Task: estimate the r²SCAN result for La2Y2Rh3 (I213).
Answer: reflectance dip wavelength 660 nm and reflectance at the dip minimum 50 %

Task: estimate the r²SCAN result for ZrTi5Pd6 (Cmmm).
Answer: smallest titanium–titanium separation d_min 2.72 angstrom, shortest Ti–Pd bond length 2.75 angstrom and shortest Zr–Pd bond length 2.84 angstrom

Task: estimate the r²SCAN result for Zr6NbAu5 (Cmmm).
Answer: formation enthalpy -0.43 eV per atom

Q: What does r²SCAN give for Ba3Rh7Zn2 (R-3m)?
A: The lightness in the CIE L*a*b* color space is 80, the a* value is 1, the b* (CIELAB color) is 4 and the C*ab is 4.

Task: estimate the r²SCAN result for CaMg4Ga2 (P42/mnm).
Answer: ratio of absorption cross-section to particle volume for a small sphere suspended in water at wavelengths of 400 to 700 nm 13 μm²/μm³ and ratio of absorption cross-section to particle volume for a small sphere suspended in water at wavelengths of 700 to 1350 nm 3.6 μm²/μm³

Q: What does r²SCAN+rVV10 give for β-AuSe?
A: The lightness in the CIE L*a*b* color space is 75, the a* value is -2, the b* (CIELAB color) is 1 and the C*ab is 2.

Task: estimate the r²SCAN result for Na2MgSi5O12 clinopyroxene.
Answer: average electron effective mass 0.45 m_0

Task: estimate the r²SCAN result for Ba2PdPt4Sn3 (P-4m2).
Answer: lightness in the CIE L*a*b* color space 79, a* value -5, b* (CIELAB color) 12 and C*ab 13

Q: What does r²SCAN give for Rh5AuAl4 (P4/mmm)?
A: The 4d-projected local density of states at the Fermi level per eV per rhodium atom is 0.43, the 5d-projected local density of states at the Fermi level per eV per gold atom is 0.21 and the 3p-projected local density of states at the Fermi level per eV per aluminum atom is 0.096.

Q: What does r²SCAN+rVV10 give for Pt5Bi8I3 (C2/m)?
A: The 5d-projected local density of states at the Fermi level per eV per platinum atom is 0.14, the 6s-projected local density of states at the Fermi level per eV per bismuth atom is 0.009, the 6p-projected local density of states at the Fermi level per eV per bismuth atom is 0.28 and the 5p-projected local density of states at the Fermi level per eV per iodine atom is 0.23.

Q: What does r²SCAN give for FeOTe (Cmmm)?
A: The 3d-projected local density of states at the Fermi level per eV per iron atom is 1.13, the 2p-projected local density of states at the Fermi level per eV per oxygen atom is 0.077, the 5s-projected local density of states at the Fermi level per eV per tellurium atom is 0.024 and the 5p-projected local density of states at the Fermi level per eV per tellurium atom is 0.26.

Q: What does r²SCAN give for BiRuTe (P21/c)?
A: The absolute value of the nuclear quadrupole coupling constant of ruthenium is 58.2 MHz, the highest Ru NQR frequency is 17.2 MHz, the tellurium electric field gradient (Vzz) is -11.5 ×10²¹ V/m² and the EFG asymmetry parameter η at the Te site is 0.98.